First-principles data

compound, case, theory, remark, "radius of the largest void, to the nearest nucleus (at 27% strain) [Å]", largest lateral slip between neighbouring atoms (at 27% strain) [Å]
fcc Cu Σ5 (310)[001] symmetric tilt GB with C on an interstitial site, "GB coverage: 1 C/(0.20 nm²), loading: tension along the GB normal, T: 0 K, lateral lattice: fixed, bicrystal: 40 sites, min. width: 3.6 Å, GB spacing: 12 Å, strain reference: clean bicrystal length", r2SCAN, not fully relaxed, 2.9, 2.4